Simulation summary

hydroxylated monoclinic HfO2(-111) surface (2.3 terminal OH/nm², 2.3 bridging OH/nm²), surface Hf atom (bonded to 6 O, and to O of the adsorbate; 1.8 Å below the adsorbate-free surface's top heavy atom; one of 2 alike) beside reacted tBuCOOH (split into C5H9O2 (on Hf) and H (on O)), adsorbate coverage of 0.76 per nm² by r²SCAN ΔSCF on r²SCAN+rVV10 geometries (remark: its lab check passed, but had no case like this; its calibration, in a metal, may not carry over; other products may be lower; less sure for a transition metal in a compound) -> Hf 4f7/2 XPS binding energy referred to the vacuum level of the surface before adsorption and calibrated to a single measured peak 21.43 eV
shorted metal-ferroelectric-metal structure of Pca2_1 Hf0.5Zr0.5O2(111) with Ru(0001) as top and bottom electrodes, 6 cation planes thick, ordered alloy, hcp Ru strained to fit the film, abrupt single-domain model, polarization counted from cubic fluorite, with 1/2 O added and 1/2 H added for each outermost cation at its top interface, polarized away from the top interface by TASK on r²SCAN+rVV10 geometries (remark: not checked against measurements) -> ΔΦBn (top interface, vs. stoichiometric interface) 0.58 eV
gaseous MoOCl(OiPr)⁻, doublet, anion of: chloro(isopropoxo)oxomolybdenum by PBE0-D3(BJ)//ωB97X-D3(BJ) -> Eel(quartet) − Eel(doublet) 0.15 eV
aqueous half-reaction [Mn(NH3)(H2O)5]³⁺ + e⁻ ⇌ [Mn(NH3)(H2O)5]²⁺ by r²SCAN-D4/SMD//B3LYP-D4 with 12 explicit outer waters (remark: the method's mean absolute error on like measurements is 0.30 V) -> E⁰ vs. standard hydrogen electrode 0.80 V
fully NH-covered TiN(111), with NH on the N sites that continue the bulk lattice, surface N atom (bonded to 3 Ti, and to Mo of the adsorbate; 0.1 Å above the adsorbate-free surface's top heavy atom) beside the adsorbed product of the step N-H* + MoO2Cl2 → N-MoO2Cl* + HCl, adsorbate coverage of 1.08 per nm² by PBEsol ΔSCF on r²SCAN+rVV10 geometries (remark: its lab check passed, but had no case like this; an idealized termination; the product may have lower forms) -> N 1s core-level binding energy relative to EF (calibrated against one experimental peak) 396.97 eV, XPS chemical shift of N 1s from the substrate component -0.47 eV
amorphous 1:3:2 indium-gallium-zinc oxide, O atom (bonded to 3 Ga; 2.70 Å from the defect) at an O vacancy holding one H (charge +1; as H on metal; the missing O was bonded to 3 Ga; nearest metals Ga at 1.7 Å, Ga at 2.0 Å, Ga at 2.2 Å, Ga at 3.5 Å and Ga at 3.5 Å) by LAK on r²SCAN geometries (remark: such values missed their lab check; a learned potential made the glass; the sign means little, as η is near 1) -> nuclear quadrupole coupling constant C_Q of ¹⁷O 3.50 MHz
Al3Sc (amorphous), from a melt-quench simulation by r²SCAN on PBEsol geometries (remark: a learned potential made the glass) -> approximate fractional Al character of the projected DOS at εF 27 %, approximate fractional Sc character of the projected DOS at εF 73 %
BaZrO3 (perovskite), (110) film at -2% biaxial strain, space group Imma, pseudocubic axes a ≤ b by DFT-LDA (remark: the same calculation in r2SCAN+rVV10 missed its lab check; r2SCAN+rVV10 missed a lab check of how strain shifts anatase's soft mode) -> frequency of the soft mode polarized along a 130 1/cm, b-axis soft-mode frequency 130 1/cm, soft-mode frequency along the c axis 132 1/cm, soft-mode fraction of the ionic dielectric constant along a 0.31, soft-mode fraction of the ionic dielectric tensor component ε_ion,bb 0.36, ratio of the soft-mode dielectric strength to the ionic permittivity along c 0.38